Computed values

| Crystal | Space group | Method | Result |
|---|---|---|---|
| monoclinic Na$_6$Cu$_3$Ti$_2$SnO$_{12}$ | C2/m, #12 | r2SCAN+U, with HSE06's ε∞ | static dielectric constant 17.4 |
| orthorhombic Sc$_2$Te | Pnma, #62 | r2SCAN, harmonic | top of the phonon spectrum by r2SCAN 246 cm⁻¹; lowest phonon among the waves that double the cell (negative if imaginary) by r2SCAN 22 cm⁻¹; ratio of the lowest phonon gap's upper edge to its lower (1 if there is no gap) by r2SCAN 1; root-mean-square displacement of Te along one axis at 0 K by r2SCAN 0.0365 Å; mean frequency of Te's vibrations by r2SCAN 117 cm⁻¹; mean force constant of Te by r2SCAN 120 N/m |
| V6IrSi | Pm-3 | r2SCAN meta-GGA | phonon-limited resistivity at 300 K 91.3 μΩ cm |
| tetragonal Re$_5$Al$_3$ | P4/mmm, #123 | r2SCAN meta-GGA | formation energy -0.21 eV/atom |